[PBE] Er2Fe17C (C2/m): ΔHf = 0.0 eV atom⁻¹
[LDA] RhPtO4 (Cmmm) (remark: doubtful: it includes the strain energy of another functional's geometry): ΔHf = -1.1 eV atom⁻¹
[AM05] NbWHf2Ge8 (Pmmm): ΔHf = -0.3 eV atom⁻¹
[PBEsol] CsEuGa4H4 (P2/m): ΔHf = -0.3 eV atom⁻¹
[LDA] Ba2ZrTiO6 (Fm-3m) (remark: doubtful: it includes the strain energy of another functional's geometry): ΔHf = -3.6 eV atom⁻¹
[PBE] Pb2LaNbO6 (P4/mmm) (remark: doubtful: it includes the strain energy of another functional's geometry): ΔHf = -2.0 eV atom⁻¹
[rSCAN] MgGe2Br6 (P-3m1) (remark: doubtful: it includes the strain energy of another functional's geometry): ΔHf = -1.0 eV atom⁻¹
[LDA] CdHf5 (P-62m) (remark: doubtful: it includes the strain energy of another functional's geometry): ΔHf = 0.0 eV atom⁻¹
[PBEsol] NaHg3 (Pm-3m): ΔHf = -0.2 eV atom⁻¹
[LDA] Ti3Se5Te (P3m1) (remark: doubtful: it includes the strain energy of another functional's geometry): ΔHf = -1.1 eV atom⁻¹
[PBE] V2GeO (Cmmm): ΔHf = -0.7 eV atom⁻¹
[PBEsol] Ru3AuAlB7 (Pm): ΔHf = 0.0 eV atom⁻¹
[LDA] Sr2ZrRuO6 (I4/m) (remark: doubtful: it includes the strain energy of another functional's geometry): ΔHf = -3.0 eV atom⁻¹
[PET-MAD-S 1.6 (machine-learned potential)] Cd3Zn3S5Se (Pmm2): ΔHf = -0.7 eV atom⁻¹
[MACE-MPA-0 (machine-learned potential)] Ga2AlN3 (Cc): ΔHf = -0.8 eV atom⁻¹
[SevenNet-l3i5 (machine-learned potential)] L12-ordered CoPd3: ΔHf = 0.0 eV atom⁻¹
[LDA] Cu2ZnSiTe4 (I-42m): ΔHf = -0.1 eV atom⁻¹
[PBEsol] CsRbBi2F8 (P2/m): ΔHf = -2.6 eV atom⁻¹
[PBE] Pb3HfTi2O9 (P4/mmm) (remark: doubtful: it includes the strain energy of another functional's geometry): ΔHf = -2.4 eV atom⁻¹
[MS2] hexagonal antiperovskite SbBa3N (remark: doubtful: it includes the strain energy of another functional's geometry): ΔHf = -1.0 eV atom⁻¹
[PBE] Li2BiNbO6 (R-3): ΔHf = -1.9 eV atom⁻¹
[PBEsol] LiRhZn2 (Fm-3m): ΔHf = -0.4 eV atom⁻¹
[AM05] WC-type NbN: ΔHf = -1.5 eV atom⁻¹ [experiment: NbN (phase not stated): formation enthalpy = -246.7 kJ/mol (298 K)]
[PET-OMat-S (machine-learned potential)] Li3Ga2FeS6, sheet (remark: not the ground state): ΔHf = -0.7 eV atom⁻¹
[PBE+U] KCr11O17 (R3m): ΔHf = -2.2 eV atom⁻¹
[PBE+U] calcium ferrite (CaFe2O4): ΔHf = -2.2 eV atom⁻¹ [experiment: formation enthalpy = -363.37 kcal/mol (298 K)]
[rev-vdW-DF2] PbZnTiO4 (I4mm): ΔHf = -1.8 eV atom⁻¹
[PBEsol] CuZnSn4O10 (Amm2): ΔHf = -1.5 eV atom⁻¹
[PBEsol] AgNbO2S (Ima2): ΔHf = -1.5 eV atom⁻¹
[revTPSS] Cs2ZrPCl (P-6m2) (remark: doubtful: it includes the strain energy of another functional's geometry): ΔHf = -0.8 eV atom⁻¹
[SevenNet-l3i5 (machine-learned potential)] Li2Pd3SO8 (R-3m): ΔHf = -0.8 eV atom⁻¹
[PBEsol] HfGeSi2O8 (I-4m2) (remark: doubtful: it includes the strain energy of another functional's geometry): ΔHf = -2.6 eV atom⁻¹